First-principles data

B3LYP-D4/C-PCM predicts that the first transition state in the aqueous oxidation of the Si-Ge bond of SiH2(OH)-GeH3 (a cluster model of SiGe) by H2O2 with NH3 (3 further explicit waters, etchant at 1 mol/L, its parts already together, multistep oxidation; at this point: Si-O forms and H transfer) has a Si-Ge distance (bond to the leaving group) of 2.397 Å, a magnitude of the imaginary frequency of 776 cm-1, a Si-O distance (forming bond) of 2.426 Å and an angle between the forming bond and the bond to the leaving group of 78 degrees.
B3LYP-D4/C-PCM gives the first intermediate in the aqueous cleavage of the Si-Ge bond of Si(OH)3-GeH3 (a cluster model of SiGe) by F⁻ with NH4⁺ (3 further explicit waters, etchant at 1 mol/L, its parts already together, associative path; at this point: adduct) a Si-Ge distance (bond to the leaving group) of 2.404 Å, a Si-F distance (new bond) of 1.794 Å and an angle between the new bond and the bond to the leaving group of 86 degrees.
B3LYP-D4/C-PCM gives the first intermediate in the cleavage of the Si–Ge bond of the SiGe cluster model Si(GeH<sub>3</sub>)(OH)F-GeH<sub>3</sub> by HF in aqueous solution (3 further explicit waters, etchant at 1 mol/L, associative path; at this point: adduct) a Si-Ge distance (bond to the leaving group) of 2.401 Å.
B3LYP-D4/C-PCM predicts that the intermediate in the aqueous oxidation of the Si-Ge bond of SiH(GeH3)2-GeH3 (a cluster model of SiGe) by H2O2 with F⁻ (3 further explicit waters, etchant at 1 mol/L, its parts already together, multistep oxidation; at this point: adduct) has a Si-Ge distance (bond to the leaving group) of 2.406 Å, a Si-O distance (new bond) of 1.911 Å and an angle between the new bond and the bond to the leaving group of 86 degrees.
B3LYP-D4/C-PCM gives the second transition state in the aqueous cleavage of the Si-Ge bond of Si(GeH3)(OH)2-GeH3 (a cluster model of SiGe) by F⁻ (6 further explicit waters, etchant at 1 mol/L, associative path; at this point: Si-Ge breaks) a Si-Ge distance (bond to the leaving group) of 3.006 Å and a magnitude of the imaginary frequency of 94 cm-1.
B3LYP-D4/C-PCM predicts that the intermediate in the aqueous oxidation of the Si-Ge bond of Si(GeH3)3-GeH3 (a cluster model of SiGe) by H2O2 with F⁻ (3 further explicit waters, etchant at 1 mol/L, its parts already together, multistep oxidation; at this point: adduct) has a Si-Ge distance (bond to the leaving group) of 2.575 Å, a Si-O distance (new bond) of 1.925 Å and an angle between the new bond and the bond to the leaving group of 175 degrees.
B3LYP-D4/C-PCM predicts that the third transition state along the aqueous fluorine anion (F⁻) etching pathway of SiGe, modeled as Si-Ge bond cleavage in the Si(GeH<sub>3</sub>)(OH)<sub>2</sub>-GeH<sub>3</sub> cluster (4 further explicit waters, etchant at 1 mol/L, associative path; at this point: H transfer) has a Si-Ge distance (bond to the leaving group) of 4.124 Å and a magnitude of the imaginary frequency of 1360 cm-1.